Within ωB97M-V//ωB97X-D3(BJ), bond cleavage in gaseous NiOI⁻ yielding NiI⁻ and a neutral O atom (remark: not checked against measurements; a ground state's spin is unsure) is found to have a dissociation energy (T = 0 K) of 5.02 eV.
Within HSE06 on r2SCAN geometries, an In atom (bonded to 5 O at 2.05 to 2.59 Å) in amorphous In-Zn oxide (In:Zn = 1:2) (defect-free, quenched sample 2) (remark: such values missed their lab check, which had only other elements; a learned potential made the glass) is found to have a ¹¹⁵In C_Q of 297 MHz.